Computed values

Task: estimate the DFT-r2SCAN result for cubic Ba2AgTaO6 in Fm-3m.
Answer: calculated density 7.70 g/cc, formation energy with respect to competing phases 59 meV atom⁻¹ and cohesive energy 5.65 eV atom⁻¹

Task: estimate the DFT-r2SCAN result for rhombohedral AuCdSn3 in R3m.
Answer: calculated density 7.72 g/cc, formation energy with respect to competing phases 93 meV atom⁻¹, cohesive energy 2.88 eV atom⁻¹ and total density of states (TDOS) at EF 0.28 per eV per atom

Experimentally, GdOF (phase not stated) has a density of 7.67 g/cm³.
Q: What does DFT-r2SCAN give for orthorhombic gadolinium oxide fluoride in Pnma?
A: The calculated density is 8.26 g/cc, the formation energy with respect to competing phases is 37 meV atom⁻¹ and the cohesive energy is 6.65 eV atom⁻¹.

Task: estimate the r²SCAN+U result for monoclinic SrLaCuFeO5 in Cc.
Answer: calculated density 5.74 g/cc and formation energy with respect to competing phases 36 meV atom⁻¹